First-principles data

GFN1-xTB (tight binding) run on NbWS4 (Cm), +2.4% biaxial strain in the (100) plane finished: V/N = 17.0 Å³/atom
MACE-MPA-0 (machine-learned potential) run on SnGeSe2, ultrathin sheet, in-plane ε_xx = ε_yy = +1.2% finished: strain energy per atom = 2.157 meV/atom, avg. in-plane σ_2D (tension > 0) = 0.617 N/m
DFT-PBEsol run on Li2NbAsO6 (R3, No. 146) finished: computed E_g (direct) = 3.001 eV
MACE-MPA-0 (machine-learned potential) run on ZrSi3O8 (P-4m2, No. 115), P = 12 GPa finished: V/N = 9.8 Å³/atom